Calculated properties

Ru on Ta's site in amorphous TaN, mean over sites by r²SCAN (remark: a learned potential made the glass) → Bader charge of Ru 0.45 e, V_Bader(Ru) 14.5 Å³, magnetic moment on Ru 0.0 μB, separation of the ruthenium atom from its closest neighbor 2.08 Å
gas-phase ion-pair process e⁻ + GeH3(OH) → GeH3⁺ + OH⁻ + e⁻ by CCSD(T)//ωB97X-D3(BJ) (remark: not checked against measurements) → thermochemical threshold at 0 K 10.47 eV
unsupported (111) nanosheet comprising 3 cationic layers of m-HfO2 (P21/c), with 4 × (O replaced by 2 F) on each face per 49 Å² cell by HSE06 on r²SCAN+rVV10 geometries (remark: not checked against measurements; the k-mesh can miss a band edge) → ionisation potential averaged over the two faces 10.82 eV, electron affinity averaged over both surfaces 4.63 eV, computed bandgap energy (counting any surface states) 6.18 eV
CI2 + I⁺ + 2e⁻ channel in the electron ionization of gas-phase CI3 by B2GP-PLYP-D3(BJ)//ωB97X-D3(BJ) (remark: not checked against measurements) → thermochemical threshold at 0 K 12.26 eV
SiCl adsorbed on the (131) surface of C54-phase TiSi2 with mixed Si/Ti termination (lattice parameters a < b < c) by rev-vdW-DF2 (remark: some starts fell apart, so it may be short-lived) → shortest Si-Si bond length at the adsorbate/surface interface 2.36 Å, shortest Si-Ti distance (adsorbate Si, surface Ti) 2.77 Å, Si–Cl bond distance in the adsorbate 2.09 Å
bixbyite In2O3 (space group Ia-3), Si on In's site next to interstitial H, charge +2, C1 symmetry, atom: the defect's H, with 1 O as neighbours by r²SCAN → largest eigenvalue of the on-site force-constant matrix (all other atoms held fixed) 40.1 eV/Å², on-site force constant along the intermediate principal axis (all other atoms fixed) 3.60 eV/Å², minimum principal value of the onsite force-constant tensor Φii (all other atoms clamped) 3.10 eV/Å², EZP(H) − EZP(D) in the harmonic approximation 92 meV
SnI3 + I⁻ channel of DEA to gaseous SnI4 by ωB97M-V//ωB97X-D3(BJ) (remark: not checked against measurements) → thermochemical threshold at 0 K -0.72 eV
O vacancy occupied by a single H atom in amorphous In-Ga-Zn-O (In:Ga:Zn = 4:2:3), mean over sites, Fermi level at the conduction band minimum, against ½O2 and ½H2 by HSE06 (relaxed in HSE06) (remark: a learned potential made the glass; not checked against measurements; some of its traps are shallow in r2SCAN, and may ionise in a larger cell) → E^f (q = -1) 4.62 eV
N monomer on Co(0001) by RPBE (remark: the same calculation in r2SCAN+rVV10 missed its lab check on barriers) → lowest hopping diffusion barrier 0.441 eV
the reaction Al(CH3CH(CH2)CH3)2Br* → Al(CH3CH(CH2)CH3)Br* + CH3CH(CH2)CH3* on Al/Sc-terminated Al3Sc(111) by r²SCAN+rVV10//rev-vdW-DF2 (remark: the same calculation in rev-vdW-DF2 missed its lab check) → forward activation barrier from the adsorbed reactant 0.63 eV, transition-state energy relative to the gas-phase reactant -1.36 eV
wurtzite GaN with 16.7% Mg and 16.7% Si on the cation sublattice, stress-free, one quasi-random Ga32Mg8Si8N48 cell by r²SCAN+rVV10 (remark: not checked against measurements) → a-axis lattice parameter 3.165 Å, unit-cell parameter c 5.124 Å
Ca-Ag compound Ca2Ag7 (space group Cmcm), r2SCAN structure, axes b < a < c by r²SCAN + spin-orbit coupling → ballistic conductance per unit area across the (111) plane 0.433 ×10¹⁵ S/m²
the gas-phase oxidative addition RhCl3 + NH3 → RhH(NH2)Cl3 by ωB97M-V//ωB97X-D3(BJ) → κ_Eckart at 100 °C for the highest TS on the triplet path 2.3, κ_Eckart at 200 °C for the highest TS on the triplet path 1.7, κ_Eckart at 300 °C for the highest TS on the triplet path 1.4, κ_Eckart at 400 °C for the highest TS on the triplet path 1.3
wurtzite-phase ZnO (10-10) surface without adsorbates, etch step PF3(g) → F (on 2 Zn) + PF2 (on 1 O and 1 Zn) (PF3 breaking its P-F bond), 1.34 nm² cell by HSE06-D3(BJ)//r²SCAN+rVV10 (remark: not checked against measurements; the path starts from an adduct; the saddle covers only a later part of the step) → activation energy Ea referenced to the path's starting point 0.07 eV, relative TS energy (separated reactants = 0) -1.48 eV
Mo(N(CH3)2)3 adsorbed on Mo(321) by rev-vdW-DF2 (remark: this method missed its lab check) → reaction energy to form it from solid molybdenum and gaseous CH4, NH3 and H2 2.61 eV
hydroxylated m-ZrO2(-111) with 4.5 bridging OH/nm², reaction O-[C3H9Si]* + MoCl5 → O-MoCl4* + [C3H9Si]Cl at a full inhibitor layer of (dimethylamino)trimethylsilane (bound by SiMe3(NMe2) + H* → SiC3H9* + C2H7N; 3.0 per nm²), 1.33 nm² cell, gas at 10 Pa by transition-state theory on optB88-vdW//r²SCAN+rVV10 (remark: not checked against measurements; a higher saddle may lie on the way; a surface atom is drawn up, over an unknown barrier; an unconfirmed saddle; other bonds change too; with estimated vibrations) → kB T² d ln k/dT for the reaction from the adsorbed state at 400 °C 0.64 eV, base-10 logarithm of the unimolecular rate constant from the adsorbed state in s⁻¹ at 400 °C 7.2, log10(k_−1/s⁻¹) for the reverse step at 400 °C 0.9, log10 of the reactive sticking coefficient at 400 °C -6.3
gaseous RhI2, name: rhodium diiodide by PBE0-D3(BJ)//ωB97X-D3(BJ) (remark: not checked against measurements; a ground state's spin is unsure; probably a little low, as the bonds to iodine come out too short) → EA_vert 3.31 eV
amorphous SiO2 with 4.1 OH/nm², reaction [C4H9O3P]H* + Hf(MeCp)2Me(OMe) → [C4H9O3P]Hf(MeCp)2(OMe)* + CH4 (Hf(MeCp)2Me(OMe) = methoxo(methyl)bis(methylcyclopentadienyl)hafnium) at a full inhibitor layer of butylphosphonic acid (bound by BuPO3H2 + OH* → PC4H10O3* + H2O; 3.4 per nm²), less one molecule per cell,, 1.45 nm² cell by rev-vdW-DF2//r²SCAN+rVV10 (remark: not checked against measurements; one patch of a glass that a learned potential made; the slab has a lower form) → ΔE_rxn (separated reactants → adsorbed products) -2.06 eV, E(separated products) − E(separated reactants) -1.90 eV
amorphous indium gallium zinc oxide with an atomic ratio of In:Ga:Zn = 2:1:2, O atom (neighbours Ga at 1.88 Å (which has 4 O), Zn at 2.07 Å (4 O), In at 2.25 Å (6 O), In at 2.37 Å (5 O); 2.31 Å from the defect) at an O vacancy (charge +2; the missing O was bonded to 2 In and 1 Zn; nearest metals In at 2.1 Å, In at 2.4 Å, Zn at 2.7 Å, Ga at 3.1 Å and Zn at 3.4 Å), 1 eV broadening, energy scale calibrated to ZnO's measured peak by r²SCAN with a full core hole (remark: such values missed their lab check; a learned potential made the glass) → onset energy of the oxygen K-edge NEXAFS spectrum at the 0.25 Mb level 531.45 eV, O K-edge XAS intensity-weighted average energy (IWAE, 528–548 eV) 538.13 eV, E_peak (O K-edge XAS, peak 1 of 3) 534.4 eV, E_peak (O K-edge XAS, 2nd of 3 peaks) 537.6 eV, O K-edge XANES peak position (peak 3 of 3) 546.0 eV
bare Si(100) p(2x2) slab with tilted dimers, one impact of a neutral 12 eV He atom, incident along the normal, aimed at a point 0.1 Å from the middle of the widest gap between the top atoms, on a line that passes 2.00 Å from Si 1.4 Å below the top and 0.10 Å from Si 2.7 Å below the top, slab at 0 K by r²SCAN molecular dynamics (remark: not checked against measurements; one trajectory, not a mean) → final kinetic energy of the scattered He atom 7.88 eV, reflected He energy as a percentage of its incident energy 65.7 %, outgoing angle of the reflected helium atom with respect to the surface normal 28 °, θ_scat of reflected He (measured from the incident direction) 152 °
Langmuir-Hinshelwood step hfac* + NH3* → Hhfac* + NH2* on Ru(0001), Hhfac: hexafluoroacetylacetone (enol), hfac: hexafluoroacetylacetonate by rev-vdW-DF2 (remark: not checked against measurements) → reaction energy relative to isolated adsorbed species, without coadsorbate interactions 0.29 eV
H/Si(110) surface, H-covered everywhere but the reaction site, reaction Si2H6(g) → Si2H5* + H* (dissociative adsorption; Si2H5 goes to the Ge atom and H to the Si atom) at two bonded surface atoms (bare Si and bare Ge), 1.25 nm² cell by transition-state theory on HSE06-D3(BJ)//r²SCAN+rVV10 with a ωB97M-V cluster correction (remark: r2SCAN+rVV10 missed its lab check on barriers) → log10(rate/s⁻¹) per free site from the gas at 1 Torr, 400 °C 1.3, log10(rate/s⁻¹) per free site from the gas at 1 Torr, 600 °C 1.4, log10(rate/s⁻¹) per free site from the gas at 1 Torr, 800 °C 1.5, log10(rate/s⁻¹) per free site from the gas at 1 Torr, 1000 °C 1.6, common logarithm of the rate constant in s⁻¹ for the adsorbed reactant to cross the barrier at 400 °C 8.5, common logarithm of the rate constant in s⁻¹ for the adsorbed reactant to cross the barrier at 600 °C 9.4
zinc-blende silicon carbide, point defect P_Si, in the growth that favours it most, with chemical potentials relative to the elements of 0 eV for P and -0.59 eV for Si by r²SCAN with HSE06 band edges (remark: not checked against measurements) → E_f(q = +1, EF = E_VBM) -1.39 eV, defect formation energy at mid-gap -0.28 eV
reaction Mo((CH3)3CNH2)((CH3)3CN)N* → Mo((CH3)3CN)N* + (CH3)3CNH2* on Mo/N-terminated β-Mo2N(001) by harmonic transition-state theory on rev-vdW-DF2 (remark: this method missed its lab check on barriers; the program warned about an electronic state) → log10 of the backward rate constant in site⁻¹ s⁻¹ at 300 °C and unit coverages 4.8
amorphous In-Ga-Zn oxide (In:Ga:Zn = 1:3:2), O atom (bonded to 2 Ga and 2 Zn at 1.86 to 2.11 Å), defect-free, quenched sample 4 by HSE06 on r²SCAN geometries (remark: such values missed their lab check; a learned potential made the glass) → ¹⁷O quadrupolar coupling constant C_Q -2.23 MHz
O atom transfer from adsorbed HCHO to the Si-terminated (112) surface of tetragonal MoSi2, leaving CH2* by optB88-vdW//rev-vdW-DF2 (remark: not checked against measurements) → reaction energy relative to isolated adsorbed species, without coadsorbate interactions -0.87 eV
P42/nmc Y:ZrO2 (12.5% Y on the cation sublattice, 3.12% compensating V_O on the O sublattice, dopants filling adjacent (010) cation planes in sequence, indexed in the polar-phase cell), stress-free, Zr28Y4O62 cell by GGA-PBEsol (remark: the tetragonal cell is distorted, and is tetragonal only on average) → mean optical dielectric constant 5.37
the aqueous cleavage of the Si-N bond of Si(NH2)F2-NH2 (a cluster model of silicon nitride) by F⁻, 3 further explicit waters, etchant at 1 mol/L, associative path by ωB97M-V/SMD//B3LYP-D4 (remark: this method missed its lab check) → Gibbs energy of the seventh transition state relative to the separated reactants (Si-N breaks, 25 °C) 2.4 kJ/mol, free energy of the product complex with respect to the isolated reactants at 25 °C -65.3 kJ/mol
amorphous InGaZnO4 quenched at 270 K/ps, Zn atom (bonded to 3 O; to 4 O without the defect; 2.44 Å from the defect) at an O vacancy (charge +2; the missing O was bonded to 1 In, 1 Ga and 2 Zn; nearest metals In at 2.2 Å, Ga at 2.4 Å, Zn at 2.4 Å, Zn at 2.5 Å and In at 3.6 Å) by r²SCAN (remark: such values missed their lab check; a learned potential made the glass) → nuclear quadrupole coupling constant C_Q of ⁶⁷Zn 52.4 MHz, EFG tensor asymmetry 0.13
dissociation of adsorbed cyclo[C(CH3)(NCH3)N(CH3)SiH] into cyclo[C(CH3)(NCH3)N(CH3)Si]* and H* on Ir(111) by harmonic transition-state theory on r²SCAN+rVV10//rev-vdW-DF2 (remark: the same calculation in rev-vdW-DF2 missed its lab check on barriers) → log10 of the backward rate constant in site⁻¹ s⁻¹ at 300 °C and unit coverages 2.2
C6H6O2 dissolved in water, singlet, protonated at phenolic O ×2; ligand, in any protonation state: catecholate by ωB97M-V/SMD//B3LYP-D4 with no outer waters → energy of the highest occupied molecular orbital -8.312 eV, ε_LUMO (orbital may be diffuse) 1.026 eV, ΔE_solv (continuum model) -33.1 kJ/mol, total dipole moment 3.54 D
gallium arsenide (space group F-43m), periodically ordered alloy containing 1 Sb_As per 8 As lattice sites, neutral Ga8As7Sb cell of symmetry F-43m, in shear on (111) along [11-2], other stresses relaxed by r²SCAN → d(Ga–Sb) of the most stretched bond at shear strain γ = 17.5% 2.611 Å, d(Ga–Sb) of the most stretched bond at shear strain γ = 21% 2.622 Å, d(Ga–Sb) of the most stretched bond at shear strain γ = 24.5% 2.633 Å, d(Ga–Sb) of the most stretched bond at shear strain γ = 28% 2.647 Å, d(Ga–Sb) of the most stretched bond at shear strain γ = 31.5% 2.664 Å, d(Ga–Sb) of the most stretched bond at shear strain γ = 35% 2.683 Å